## dissociation of adsorbed O$_{2}$ into 2 adsorbed O atoms on Ru(0001) at a Cl precoverage of 5.9 nm⁻², 1.02 nm² cell
harmonic transition-state theory on RPBE//rev-vdW-DF2 results
remark: any barrier to entering the layer is left out
log10 of the probability of reaction per impinging gas molecule at 300 °C, provided the layer does not block it: 0.0

## splitting of adsorbed CO into carbon and oxygen adatoms on the (321) surface of molybdenum precovered with 9.0 CO per square nanometer, 1.11 nm² cell
harmonic transition-state theory on optB88-vdW//rev-vdW-DF2 results
remark: the same calculation in rev-vdW-DF2 missed its lab check on clean surfaces' barriers; the layer has a lower arrangement that the search missed; the surface itself rearranges; counts from the reactant's rearranged layer; the search may have missed a lower arrangement of the layer; any barrier to entering the layer is left out; no saddle was found on the path
log10 of the probability of reaction per impinging gas molecule at 300 °C, provided the layer does not block it: 0.0

## IrCl(CO)$_{3}$* → Ir(CO)$_{3}$* + Cl* on Ir(111) already carrying 15.5 × 10¹⁴ Zn adatoms/cm², 1.03 nm² cell
harmonic transition-state theory on r2SCAN+rVV10//rev-vdW-DF2 results
remark: the same calculation in rev-vdW-DF2 missed its lab check on clean surfaces' barriers; DFT didn't follow the whole path; may be too fast, as any rise to the separated fragments isn't counted
log10 of the reaction probability per gas-surface collision at 300 °C: 0.0